| crystal | space group | case | method | remark | result |
|---|---|---|---|---|---|
| heavily Bi-doped 4H-SiC (P6_3mc) with 6.25% substitution on the C sublattice (3.0×10²¹ cm⁻³) | - | dopants: neutral and periodic, site: hexagonal, neighbors: 4 Si, lattice: undoped r2SCAN, site symmetry: 3m, SOC: off | LAK on r2SCAN geometries | not checked against measurements; another form is close in energy, and other methods may prefer it; the conduction band edge is ill-defined | doping-induced energy shift of the lowest sublevel of the split minority-spin conduction band minimum -3.190 eV; spectral weight carried by the lowest level split from the bottom of the conduction band, for minority spin 8 %; energy of the second-lowest minority-spin CBM-derived level relative to the undoped CBM -0.493 eV; 2nd-lowest Ec sublevel spectral weight (minority spin) 24 %; shift on doping of the third-lowest level into which the conduction band edge splits (minority spin) 0.176 eV; spectral weight of the third-lowest level into which the conduction band edge splits (minority spin) 21 % |
| isolated Be⁰–Bi⁰ atom pair | - | lowest electronic state identified | scalar-relativistic r2SCAN | - | highest occupied molecular orbital (HOMO) energy at r = 0.15 Å -2.28 eV; highest occupied molecular orbital (HOMO) energy at r = 0.2 Å -2.30 eV; highest occupied molecular orbital (HOMO) energy at r = 0.25 Å -2.34 eV; highest occupied molecular orbital (HOMO) energy at r = 0.3 Å -2.47 eV; highest occupied molecular orbital (HOMO) energy at r = 0.35 Å -2.74 eV; highest occupied molecular orbital (HOMO) energy at r = 0.4 Å -2.89 eV |
| glassy Zr₂Al₂O₇ | - | reaction Al-O + H2O → Al-OH + H-O of one molecule with one Al-O bond, one representative site: d(Al–O) = 1.81 Å, attacked Al neighbors 5 O, leaving O neighbors 1 Al + 2 Zr, ∠Al–O–X = 112°, 133° from this bond | rev-vdW-DF2 on r2SCAN+rVV10 geometries | not checked against measurements; a learned potential made the glass; other bonds change too; the search is unsure in glasses with a metal | reactant complex energy with respect to the isolated molecule and the empty glass 0.85 eV |
| H-containing amorphous SiOCN (11 at.% H, simulated as Si₄₀O₄₀N₁₈C₁₀H₁₄) | - | reaction Si-N + H2 → Si-H + H-N of one molecule with one Si-N bond, one site chosen for a low-lying product: 1.75 Å bond, attacked Si with 2 O and 2 N neighbors, leaving N with 3 Si neighbors, angles to the bond 125° and 126° | rev-vdW-DF2 on r2SCAN+rVV10 geometries | not checked against measurements; the glass is a bond-switching model | reactant complex energy with respect to the isolated molecule and the empty glass -0.16 eV |
| polar orthorhombic (Pca21) ZrO2 with Cr on 6.25% of the cation sites and compensating vacancies on 1.56% of the O sites | - | stress-free, one quasi-random Zr30Cr2O63 cell, uniform polarization reversal with oxygen crossing the cation planes, through Pbcm | r2SCAN+rVV10 | - | transition-state volume per cation 32.72 Å³; theoretical E_gap (at the transition state) 1.83 eV |
| tetragonal niobium arsenide | No. 109 | free-standing (001) slab, 0.59 nm thick,, 4 atomic planes, different top and bottom terminations (top: Nb), ordered array of 8.3 O adatoms per nm² on the upper surface, at 300 K, current flow in the poorer-conducting in-plane ⟨100⟩ direction | PBEsol on rescaled r2SCAN geometries | not checked against measurements | ballistic conductance normalised to width 3.00 G₀/nm; Sharvin conductance per unit cross section GSh/A 0.398 ×10¹⁵ S/m²; ballistic conductance per unit area relative to bulk 7.33; (σ/τ)/(σ/τ)_bulk at equal constant τ 5.75; G_bal/G_bal,clean along the same crystal direction 0.753 |
| perovskite SrTiO₃ supercell of 8 formula units with 1 Ti replaced by In and another 1 by Ta | - | zero-stress geometry with Cm symmetry, lowest-energy atomic arrangement found, axes chosen so that apc ≤ bpc ≤ cpc | DFT-LDA | not checked against measurements; functionals give different space groups; the cell is polar, so this may be a frozen ferroelectric's response; omits the quantum motion that keeps real SrTiO3 non-polar; includes local shifts around the defects | ionic polarisation using formal charges 9.2 μC cm⁻² |
| reaction Ti(N(CH3)2)2(NH)Cl2* → Ti(N(CH3)2)2Cl2* + NH* on N/Ti-terminated TiN(100) | - | - | harmonic transition-state theory on r2SCAN+rVV10//rev-vdW-DF2 | the same calculation in rev-vdW-DF2 missed its lab check on barriers | log10 k_fwd (s⁻¹) at 200 °C -11.4; log10 k_fwd (s⁻¹) at 300 °C -7.1; log10 k_fwd (s⁻¹) at 400 °C -4.1; base-10 logarithm of the per-site reverse rate constant in s⁻¹ at 300 °C and unit coverages 2.0 |
| cubic aluminum arsenide | No. 216 | 30-degree Shockley partial, Burgers vector 1/6⟨112⟩, line along ⟨110⟩, glide plane (111), core structure: glide set, with its core atoms paired along the line, dipole array with cores 19 Å apart | DFT (r2SCAN) | not checked against measurements | θ_min at the Al core 87 degrees; maximum bond angle at the Al core 128 degrees; (ΔV/V_bulk)_min of the atomic Voronoi cells at the Al core -4.9 %; maximum change in atomic Voronoi volume relative to bulk at the Al core 8.7 % |
| monoclinic zirconia | - | (Al_Zr–Hᵢ) defect complex, charge 0, atom: Al with 6 O at 1.87 to 2.13 Å, part of the defect | DFT (r2SCAN) | - | ground-state q_Bader(Al) 2.52 e |
| hexagonal ruthenium | No. 194 | Rh substituting for Ru at the (101̄2) coherent twin boundary | DFT (r2SCAN) | not checked against measurements | segregation energy at the smaller site in the fault plane (negative = bound) 0.037 eV; ΔE_seg (most favorable site near the fault, negative = segregation favored) -0.083 eV |
| an O vacancy near the interface of SiO2 on GaN(1-100) | - | 5.4 Å into the amorphous SiO2 from interface 2, at a site bonded to 2 Si | DFT (r2SCAN) | one site in one model; shallow levels aren't counted | stable charge state q at EF = EV (GaN) 2 e; stable charge state at the CBM of GaN 0.00 e |
| beta-Si3N4 | P63/m | interstitial Fe, charge +1, spin 3/2, about S6 symmetry, nucleus: Fe with 6 N at 2.44 Å, part of the defect and with the most spin | hybrid DFT (HSE06) | transition-metal guests' couplings missed their lab check; the orbital term is left out, and may be large | isotropic hyperfine constant a of iron-57 -17.3 MHz; anisotropic ⁵⁷Fe hyperfine coupling constant b (A∥ = a + 2b) -0.36 MHz |
| interstitial O in amorphous In-Zn oxide (In:Zn = 1:5) | - | at a site where it rests at charge 0 as a peroxide ion, with O bonded to Zn at 1.99 Å, In at 2.21 Å, and O bonded to Zn at 2.03 Å, In at 2.20 Å, In at 2.47 Å | hybrid DFT (HSE06) | a learned potential made the glass; not checked against measurements, and a related check on crystals missed; a single hole may be bound too weakly; one site in one model; includes a lasting rearrangement of the glass | effective two-electron correlation energy (U_eff) -0.88 eV |
| NbPd2 | Immm | (001) top surface, current in that plane and perpendicular to [100], single crystal with fully diffuse surfaces | r2SCAN + a Boltzmann size-effect model | not checked against measurements; its bulk resistivity comes from a calculation that missed its lab check | resistivity of a 5 nm wide square wire at 295 K 27.6 uOhm cm; resistivity of a 10 nm wide square wire at 295 K 19.0 uOhm cm; resistivity of a 20 nm wide square wire at 295 K 14.7 uOhm cm |
| amorphous In-Ga-Zn-O (In:Ga:Zn = 4:2:3) | - | O atom (neighbours Zn at 1.94 Å (which has 4 O), In at 2.05 Å (5 O), In at 2.16 Å (5 O)), undefected host, quenched structure no. 1 | LAK ΔSCF on r2SCAN geometries | not checked against measurements; a learned potential made the glass | ΔBE(O 1s) relative to the O mean in the defect-free film 0.00 eV |
| H (interstitial) at a grain boundary in NiAl (CsCl prototype, symmetric tilt, Σ5 (210)[001]) | - | solute coverage of 2.73 nm⁻² | LAK + Landauer transport | the same calculation in r2SCAN missed its lab check on pure metals' clean boundaries; may not be converged | excess specific resistance relative to the clean boundary 0.046 fΩ m²; specific resistance (resistance × area) 0.897 fΩ m²; average probability of electron reflection 47.7 %; area-normalized Landauer conductance 0.5313 ×10¹⁵ S/m² |
| amorphous InGaZnO₄ generated with a cooling rate of 3 K/ps | - | Zn atom (bonded to 4 O; 2.82 Å from the defect) at an O vacancy (charge +2; the missing O was bonded to 2 Ga and 1 Zn; nearest metals Ga at 1.9 Å, Ga at 2.0 Å, Zn at 2.7 Å, Zn at 2.8 Å and Zn at 3.2 Å) | DFT (r2SCAN) | such values missed their lab check; a learned potential made the glass | ⁶⁷Zn quadrupole coupling C_Q (eQV_zz/h) 29.8 MHz; asymmetry parameter η of the electric field gradient tensor 0.39 |
| AlN(10-10), with one F on each top Al and one H on each top N, after replacing 1.1 N per nm² by 3 F each | - | surface unit cell of 0.93 nm² | rev-vdW-DF2//r2SCAN+rVV10 | a rebuilt layer, which a real surface needn't reach | E_vac(modified) − E_vac(unmodified), each relative to the potential deep in the slab 0.35 eV |
| glassy Na₂Si₂O₅ | - | reaction Na-O + H2O → Na-OH + H-O of one molecule with one Na-O bond, at one 2.2 Å bond picked for a low transition state and for a low product, with the attacked Na bonded to 3 O, and the leaving O to 1 Si and 2 Na at angles of 87° and 145° to the bond | r2SCAN on r2SCAN+rVV10 geometries | the same calculation in r2SCAN+rVV10 missed its lab check on reaction energies; a learned potential made the glass; other bonds change too; the search is unsure in glasses with a metal; the product is barely a minimum | reaction energy ΔE referenced to the isolated molecule and the bare glass, negative if favorable -0.86 eV |
| Ge(001)-(2×1):H | - | reaction SiCl2(g) + H* → SiHCl2* (insertion in a surface bond) at a surface Sn atom next to Ge, surface cell area 2.56 nm² | transition-state theory on rev-vdW-DF2//r2SCAN+rVV10 | not checked against measurements | log10(rate/s⁻¹) per free site from the gas at 1 Torr, 300 °C 2.3; log10(rate/s⁻¹) per free site from the gas at 1 Torr, 400 °C 2.2; log10(rate/s⁻¹) per free site from the gas at 1 Torr, 500 °C 2.2; log k (base 10, s⁻¹) referenced to the adsorbed state, T = 300 °C 8.1; log k (base 10, s⁻¹) referenced to the adsorbed state, T = 400 °C 8.8; log k (base 10, s⁻¹) referenced to the adsorbed state, T = 500 °C 9.3 |
| tetragonal rutile tin dioxide | - | Clᵢ center | DFT (r2SCAN) | - | Bader charge of the Cl atom in charge state +3 0.91 e; Bader charge of the Cl atom in charge state +1 0.04 e; Bader charge of the Cl atom in charge state -1 -0.67 e |
| MFM capacitor at 0 V (ferroelectric: Pca21 Hf₀.₅Zr₀.₅O₂ (111), both electrodes: Si-terminated CoSi₂ (111)) | - | abrupt-interface monodomain model, ordered alloy, film thickness of 6 cation sheets, CoSi₂ in the fluorite structure epitaxially strained to the film, P vs. cubic fluorite | r2SCAN+rVV10 | not checked against measurements | fraction of the bulk out-of-plane polarization retained at the center of the film 102 % |
| gaseous ZnMe(OEt) | - | - | PBE0-D3(BJ) | - | dipole moment of the molecule, μ 1.47 D; orbital energy of the HOMO -7.06 eV; theoretical HOMO-LUMO energy gap 6.63 eV; E_ZPE 276.1 kJ/mol; standard-state entropy at 298 K 381 J/(mol K); calculated harmonic wavenumber of the strongest IR absorption band 1181 cm⁻¹ |